Simulation summary

We ran DFT (PBE) on a slab cut parallel to the (0001) plane of Ag (about 7 Å thick, with Ni for the outermost Ag) and found that its mean distance to the nearest neighbour is 2.684 Å, its height between the outermost atoms is 4.166 Å and its distance from a replaced site to the nearest atom of the rest of the film is 2.684 Å.
We ran DFT (PBEsol) on the (001) surface of orthorhombic BaCl2 (Pnma) (9.4 Å film) and found that its mean distance to the nearest neighbour is 3.025 Å, its distance between the film's outermost nuclei is 7.945 Å and its shortest distance between two atoms is 2.996 Å.
When a sheet of BiSb3TeSe5 is calculated with DFT (PBEsol), the mean distance to the nearest neighbour is 2.822 Å, the height between the outermost atoms is 7.150 Å, the lattice constant a is 4.063 Å, the lattice constant b is 7.041 Å, the mean distance from Te to its 3 nearest neighbours is 3.089 Å and the mean distance from Se to its 3 nearest neighbours is 2.846 Å.
When TaVN$_{2}$ (11$\bar{2}$0) (P$\bar{6}$m2, No. 187) (5.7 Å film) is calculated with DFT (PBE), the mean distance to the nearest neighbour is 2.008 Å, the distance between the film's outermost nuclei is 4.266 Å and the shortest distance between two atoms is 1.920 Å.
When FeCoP (001) (Pnma, No. 62) (6.5 Å film) is calculated with DFT (PBEsol), the mean distance to the nearest neighbour is 2.178 Å, the distance between the film's outermost nuclei is 4.991 Å and the shortest distance between two atoms is 2.128 Å.
When MoSiC$_{2}$ (11$\bar{2}$0) (P3m1, No. 156) (6.2 Å film) is calculated with r2SCAN meta-GGA, the mean distance to the nearest neighbour is 1.873 Å, the distance between the film's outermost nuclei is 4.942 Å and the shortest distance between two atoms is 1.792 Å.
When a nanosheet of Sn$_{2}$GeSe$_{6}$ (R$\bar{3}$, No. 148) (1 layer) is calculated with PBE+D3(BJ), the mean distance to the nearest neighbour is 2.616 Å, the height between the outermost atoms is 3.136 Å and the lattice constant a is 6.489 Å.
We ran DFT (PBEsol) on a slab cut parallel to the (100) plane of LaNi$_{2}$Si$_{2}$ (about 8 Å thick (on the ordered crystal's own axes), with Ca for the outermost La) and found that its mean distance to the nearest neighbour is 2.384 Å, its height between the outermost atoms is 6.196 Å and its distance from a replaced site to the nearest atom of the rest of the film is 3.025 Å.
When Sr$_{2}$InSbN$_{4}$ (100) (C2/m, No. 12) (17.4 Å film) is calculated with DFT (PBE), the mean distance to the nearest neighbour is 2.308 Å, the distance between the film's outermost nuclei is 16.60 Å and the shortest distance between two atoms is 2.118 Å.
We ran DFT (PBEsol) on Li$_{2}$PtGa (110) (F$\bar{4}$3m, No. 216) (4.2 Å film) and found that its mean distance to the nearest neighbour is 2.541 Å, its distance between the film's outermost nuclei is 3.063 Å and its shortest distance between two atoms is 2.471 Å.
When Pb$_{4}$SnS$_{4}$Se (100) (I4mm, No. 107) (8.5 Å film) is calculated with DFT (PBE), the mean distance to the nearest neighbour is 2.755 Å, the distance between the film's outermost nuclei is 7.128 Å and the shortest distance between two atoms is 2.644 Å.
When a nanosheet of Bi$_{4}$S$_{3}$Se$_{3}$ (C2/m, No. 12) (2 layers) is calculated with PBE+D3(BJ), the mean distance to the nearest neighbour is 2.806 Å, the height between the outermost atoms is 16.57 Å and the mean spacing of the layers is 9.462 Å.
When ZnHfSb$_{2}$ (11$\bar{2}$0) (R3m, No. 160) (4.5 Å film) is calculated with DFT (PBE), the mean distance to the nearest neighbour is 2.714 Å, the distance between the film's outermost nuclei is 2.489 Å and the shortest distance between two atoms is 2.663 Å.
We ran DFT (PBE) on GaAlO$_{3}$ (0001) (R$\bar{3}$, No. 148) (8.9 Å film) and found that its mean distance to the nearest neighbour is 1.873 Å, its distance between the film's outermost nuclei is 6.970 Å and its shortest distance between two atoms is 1.793 Å.
We ran DFT (PBE) on the (110) surface of WAl4 (I4/m) (9.3 Å film) and found that its mean distance to the nearest neighbour is 2.691 Å, its distance between the film's outermost nuclei is 8.218 Å and its shortest distance between two atoms is 2.621 Å.
We ran DFT (PBEsol) on Al$_{5}$P$_{4}$As (100) (I$\bar{4}$, No. 82) (13.1 Å film) and found that its mean distance to the nearest neighbour is 2.352 Å, its distance between the film's outermost nuclei is 12.26 Å and its shortest distance between two atoms is 2.299 Å.